With ωB97X-D3(BJ), we obtain for gaseous BCl3(OMe2) (name: trichloro(dimethyl ether)boron) a max. bond angle Cl-B-O of 106 degrees.